Calculated properties

Task: estimate the DFT-r2SCAN result for asymmetric coincidence-site-lattice GB in bcc Mo, Σ = 75, 52.2°, (3 -4 0)/(2 -11 10), with N interstitial (number 76 of 147 candidate sites, most stable first, ranked by a machine-learned force field, solute areal density 0.67 nm⁻²) (remark: not checked against measurements).
Answer: segregation energy relative to the most stable bulk Mo site (negative = bound) -0.96 eV